Computed values

According to r2SCAN, Si: silicon with 1 B added and 3 Si removed, structure 35802d has an energy relative to the initial configuration of -2.49 eV.
At the r2SCAN level, HfO2: polar orthorhombic HfO2 with 2 Si and 2 H added, and 2 Hf removed, structure e6bce6 shows an energy relative to the initial configuration of -3.43 eV.
According to r2SCAN, AlN: AlN with 3 H added, in charge state +1, structure d13520 has an energy relative to the initial configuration of -1.34 eV.
According to PBEsol, SiO2: α-quartz with 3 C added, structure 59b8ef has an energy relative to the initial configuration of -6.45 eV.
According to PBEsol, SiC: 4H-SiC with 2 Al and 1 C added, and 3 Si removed, in charge state −2, structure cc5f8c has an energy relative to the initial configuration of 0.09 eV.
At the PBEsol level, GaN: GaN with 2 N and 2 H added, in charge state +2, structure 8e333e shows an energy relative to the initial configuration of -0.36 eV.
At the PBEsol level, GaAs: GaAs with 1 Te added and 3 As removed, in charge state −1, structure 3aa293 shows an energy relative to the initial configuration of -0.51 eV.
At the r2SCAN level, Cu: the Cu(111) surface with 1 Cu, 2 O and 1 S added, structure eb3f36 shows an energy relative to the initial configuration of -1.77 eV.
According to PBEsol, Ge: the Ge(001) surface with 1 O, 2 P and 2 H added, structure 3928f6 has an energy relative to the initial configuration of -0.71 eV.
At the PBEsol level, Al2O3: α-Al2O3 with 1 C, 1 N and 1 H added, and 1 Al removed, in charge state −1, structure b314bb shows an energy relative to the initial configuration of -0.44 eV.
At the PBEsol level, MgO: MgO with 1 C and 2 H added, and 1 Mg removed, in charge state +2, structure 3d355b shows an energy relative to the initial configuration of -6.48 eV.
According to PBEsol, WS2: monolayer WS2 with 1 S and 3 H added, structure f2bf1d has an energy relative to the initial configuration of -1.77 eV.
According to PBEsol, TiN: the TiN(001) surface with 1 Cl and 2 H added, and 1 N removed, structure 97ccf0 has an energy relative to the initial configuration of -0.32 eV.
At the PBEsol level, MoSe2: monolayer MoSe2 with 1 F, 2 Mo, 1 O and 2 H added, structure 0e7599 shows an energy relative to the initial configuration of -3.81 eV.
At the PBEsol level, In2O3: In2O3 with 3 O and 1 H added, in charge state −1, structure 5855f0 shows an energy relative to the initial configuration of -0.15 eV.